compound; symmetry; system; method; remark; result
aluminium nitride; -; C substitutional on Al (C_Al), uncharged, unpaired electrons: 1, C shifted off its ideal site, 1E20 defects per cm³, mean over directions; r2SCAN + T-matrix and Boltzmann transport; "this method missed its lab check; leaves out scattering by the defect's spin or reorientation"; "phonon thermal conductivity at 300 K with the defect's mass mismatch but unchanged force constants 300 W/mK; κL (300 K, defect IFC perturbation only) 184 W/mK"
wurtzite-type AlN with boron substituted on 4.17% of the cation sites; -; (0001) film, in-plane biaxial strain +2%, a single quasi-random Al46B2N48 configuration; r²SCAN; not checked against measurements; "static dielectric tensor component ε11 = ε22 at constant strain (3 ∥ c) 8.51; κ33 (static, fixed strain) 9.69"
vacant O site in amorphous In–Ga–Zn oxide (In:Ga:Zn = 10:1:1); -; N = 177 atoms, sample 6; r2SCAN + transition-state theory; "a learned potential made the glass; not checked against measurements; corrected for the glass's own relaxation"; "Ea from an Arrhenius fit of the defect diffusivity over 100–400 °C, charge state +2 1.05 eV; log10 D0 (cm²/s), q = +2, 100–400 °C -0.9"
β-trisilicon tetranitride; P63/m, No. 176; C at an interstitial site (C_i), charge +3, Cs symmetry, local vibrational mode: the 3rd highest of 3, in a phonon gap; HSE06 at r2SCAN's lattice; "its lab check passed, but had no case like this; may lie within the host's longitudinal optical band"; harmonic wavenumber 772 cm^-1